DFT results

Compound, Space group, Functional, Heat of formation [eV per atom], expt.
o-SiP, -, revTPSS, -0.18, "formation enthalpy -62 kJ/mol (298 K, relative to white phosphorus)"
Os2Si3, Pbcn, revTPSS, -0.51, formation enthalpy -49.5 kcal/mol (298 K)